DFT results

* rupture of the silicon–silicon bond in a Si(OH)3-SiH3 cluster representing silicon by HF together with acetic acid in aqueous medium, 3 additional explicit water molecules, 1 M preassociated etchant, associative pathway: LC-ωPBE-D3(BJ)/SMD//B3LYP-D4 (remark: this method missed its lab check; the change with temperature is unreliable) log10(k_Eyring/s⁻¹) per bond at 80 °C with 1 mol/L pre-associated etchant -1.6
* the aqueous cleavage of the Si-O bond of Si(OSiH3)2F-OSiH3 (a cluster model of SiO2) by water (helped by NH3), 3 further explicit waters, etchant at 1 mol/L, associative path: PBE0-D3(BJ)/SMD//B3LYP-D4 (remark: this method missed its lab check; the change with temperature is unreliable) lg(k/s⁻¹) per bond from Eyring theory at 80 °C and c(etchant) = 1 mol/L 2.1
* the aqueous cleavage of the Ga-P bond of Ga(OH)2(H2O)-PH2 (a cluster model of GaP) by water, 4 further explicit waters, in pure water, hydrolysis: LC-ωPBE-D3(BJ)/SMD//B3LYP-D4 (remark: this method missed its lab check; the change with temperature is unreliable; the metal has fewer neighbors than in many solids, so may react far more easily than its film; the metal may hold too few waters; ωB97M-V's barriers on metals are below measured ones) log10 of the Eyring rate constant per bond (s⁻¹) in pure water at 80 °C 3.8, log10 of the Eyring rate constant per bond (s⁻¹) in pure water at 160 °C 3.6
* wet chemical oxidation of the Ge-Si bond in SiGe (cluster model GeH(SiH3)(OH)-SiH3) by aqueous H2O2, reactants plus 3 explicit H2O, etchant conc. 1 M, multistep oxidative route: LC-ωPBE-D3(BJ)/SMD//B3LYP-D4 (remark: this method missed its lab check; the change with temperature is unreliable; ωB97M-V's barriers for Ge and SiGe are far above those from measured etch rates) lg(k/s⁻¹) per bond from Eyring theory at 80 °C and c(etchant) = 1 mol/L -6.6
* Si-O scission by HOAc (aqueous, SiO2 modeled as the cluster Si(OH)F2-OSiH3), extra explicit waters: 3, etchant: 1 M, mechanism: associative: r2SCAN-D4/SMD//B3LYP-D4 (remark: this method missed its lab check; the change with temperature is unreliable) lg(k/s⁻¹) per bond from Eyring theory at 80 °C and c(etchant) = 1 mol/L 0.8
* aqueous reaction of H3PO4 with [In(OH)3-NH2]⁻, a cluster representing InN in base, to break the In-N bond, microsolvated by 3 extra waters, 1 mol/L etchant, metal binds the entering ligand first: ωB97M-V/C-PCM//B3LYP-D4 (remark: this method missed its lab check; the change with temperature is unreliable; the metal has fewer neighbors than in many solids, so may react far more easily than its film; the metal may hold too few waters; ωB97M-V's barriers on metals are below measured ones) lg(k/s⁻¹) per bond from Eyring theory at 80 °C and c(etchant) = 1 mol/L 5.6, lg(k/s⁻¹) per bond from Eyring theory at 160 °C and c(etchant) = 1 mol/L 7.0
* aqueous cleavage of the Si-Si bond of Si(BH3⁻)(SiH3)(OH)-SiH3 (a cluster model of silicon with boron) by F⁻, 3 extra explicit H2O, [etchant] = 1 M, direct route, no adduct: ωB97M-V/C-PCM//B3LYP-D4 (remark: this method missed its lab check; the change with temperature is unreliable; continuum solvation is poor at so high a charge) lg(k/s⁻¹) per bond from Eyring theory at 80 °C and c(etchant) = 1 mol/L 0.0
* aqueous oxidation of the Si-Si bond of SiH2(SiH3)-SiH3 (a cluster model of silicon) by H2O2 with F⁻, stepwise oxidation mechanism, with 3 additional explicit waters, etchant as a preformed complex at 1 M: r2SCAN-D4/SMD//B3LYP-D4 (remark: this method missed its lab check; the change with temperature is unreliable) log10(k_Eyring/s⁻¹) per bond at 80 °C with 1 mol/L pre-associated etchant 1.5